Computed values

With r²SCAN+rVV10, we obtain for a surface O atom (bonded to Si, and to Mn of the adsorbate; 0.3 Å below the adsorbate-free surface's top heavy atom) beside the adsorbed product of the step O-Mn(EtCp)* + H2S → O-Mn(SH)* + EtCpH (earlier: Mn(EtCp)2 binds at O-H and loses EtCp as EtCpH) on α-cristobalite SiO2(101) slab with single (Q3) silanols at a coverage of 4.9 nm⁻² (coverage 0.61 per nm²) (remark: the product may have lower forms) a bond distance R(O–Si) of 1.58 Å and a surface–adsorbate O–Mn bond length of 1.89 Å.

Calculations on W at an interstitial site (W_{i}) in bixbyite La2O3 with DFT-HSE06 (remark: a lower state may be missing; a charge may not be stable; this method missed its lab check on levels) yield a 0–0 transition energy for electron capture starting from charge state +5 of 2.53 eV, a lattice relaxation energy for electron capture by the +5 charge state of 1.04 eV, an average phonon energy ⟨ħω⟩ for electron trapping at a defect of charge +5 of 62 meV, a lower limit on the Huang–Rhys factor for electron capture by a center of charge +5 of 16.8, a classical CC-diagram barrier to nonradiative electron trapping by a defect of charge +5 of 0.53 eV and a PL peak position for radiative electron capture by the +5 charge state of 1.48 eV.

With DFT-r2SCAN, we obtain for an O atom (bonded to 1 In and 3 Zn; to 1 In and 2 Zn without the defect; 2.55 Å from the defect) at an O vacancy holding one H (charge -1; as H on metal; the missing O was bonded to 1 In, 1 Ga and 2 Zn; nearest metals Zn at 1.5 Å, Ga at 1.7 Å, Zn at 2.0 Å, In at 2.6 Å and Ga at 3.5 Å) in amorphous In-Ga-Zn oxide (In:Ga:Zn = 1:3:6) (remark: not checked against measurements; a learned potential made the glass; metals trap two of the electrons, and in HSE06 such forms are almost never as stable as charge +1; without the cell's charged background, about 0.2 eV higher per unit of positive charge; with the core hole its sign may differ) an initial-state oxygen 1s core-electron binding energy minus its mean value in the film without defects of -0.30 eV and a ΔEB(O 1s, initial state) with respect to the same site in the defect-free cell of 0.38 eV.

Calculations on a surface O atom (bonded to In, and to Ti of the adsorbate; 0.7 Å above the adsorbate-free surface's top heavy atom) beside the adsorbed product of the step O-H* + Ti(NMe2)4 → O-Ti(NMe2)3* + HNMe2 on hydroxylated bixbyite In2O3(111) surface with 3.4 bridging OH groups per nm² (coverage 0.56 per nm²) with HSE06 ΔSCF on r²SCAN+rVV10 geometries (remark: its lab check passed, but had no case like this; the product may have lower forms) yield an O 1s BE (vs. E_vac of the adsorbate-free surface, one-point calibration to experiment) of 534.21 eV and an O 1s core-level shift with respect to the substrate line of 0.39 eV.

Calculations on an extra Co atom in H-free amorphous silicon oxycarbide with 9% C (Fermi level at mid-gap) with PBEsol on r²SCAN geometries (remark: not checked against measurements; the glass is a bond-switching model; an electronic state is unsure; this method may prefer other sites) yield a q of the most stable charge state of 0.00 e.

Calculations on an O atom (bonded to 3 Ga at 1.80 to 1.99 Å) in amorphous Ga2O3 (defect-free, quenched sample 5) with LAK on r²SCAN geometries (remark: such values missed their lab check; a learned potential made the glass) yield a ¹⁷O quadrupole coupling C_Q (eQV_zz/h) of 3.06 MHz.

With DFT-r2SCAN, we obtain for a defect pair of Na at the Ca position and O at the F position (Na_{Ca}–O_{F}) in cubic CaF2 (charge +2, Cs symmetry, local vibrational mode: the highest of 2, mainly a stretch of F-O) (remark: the structure may be metastable in r2SCAN; the structure changed as it relaxed) a fraction of the mode's kinetic energy localized on the defect's O atom of 0.55, a normalized kinetic energy distribution (KED) weight in the mode for a neighboring F atom 1.41 Å away from the defect's O of 0.44 and an angular deviation from ⟨110⟩ of the motion of the oxygen atom in the defect of 8 deg.

With DFT-HSE06, we obtain for a defect pair of a substitutional Al impurity and a substitutional In impurity (Al_{Si}–In_{Si}) in Si-I (net spin 0 μB at charge 0 and 1 μB at charge -1) (remark: such values missed their lab check) an emission linewidth at 0 K for electron capture by the 0 charge state of 0.18 eV and an emission FWHM at 0 K for hole capture in charge state -1 of 0.14 eV.

Calculations on the band of the rock of CH3 bonded to C (mixed with the twist of CH2 bonded to C and three Mo; the lower in wavenumber of 2 such; one mode per cell) at the reacting site before the step Et* → CH2=CH2* + H* (earlier: Et is adsorbed alone) on pristine Mo(110) (1.1 nm² cell) with r²SCAN+rVV10 (remark: not checked against measurements) yield an absolute IR intensity A per cell (E-field perpendicular to the surface) of 0.0 km/mol.

Calculations on the entrance-channel complex of the gas-phase WCl2F3 + HF → WClF4 + HCl protolysis (doublet) with r²SCAN-D4//ωB97X-D3(BJ) (remark: not checked against measurements; strong spin-orbit coupling is left out) yield an enthalpy relative to the separated reactants at 298 K of -49.9 kJ/mol.

Calculations on Si–Si bond scission in SiH(OH)2-SiH3 (Si cluster model) by aqueous F⁻ in the presence of NH4⁺ (3 further explicit waters, etchant at 1 mol/L, its parts already together, associative path) with PBE0-D3(BJ)/SMD//B3LYP-D4 (remark: this method missed its lab check; in ωB97M-V/SMD it lies below a neighboring minimum, so is no barrier from that side) yield a ΔG(separated reactants → H-transfer TS3) at 25 °C of 24.1 kJ/mol.

With r²SCAN-D4/SMD//B3LYP-D4 with no outer waters, we obtain for the aqueous conversion of [WO2(C4H4O5)(OH)]⁻ (distorted octahedral, singlet, ligand bound by 1 alcohol O and 2 carboxyl O, protonated at carboxyl O) to [WO(C4H3O5)(OH)2]⁻ (octahedral, singlet, ligand bound by 1 alcohol O and 2 carboxyl O) (balanced by liquid water; ligand, in any protonation state: L-malate) (remark: not checked against measurements) a Gibbs energy change under standard-state conditions at 25 °C of -0.1 kJ/mol.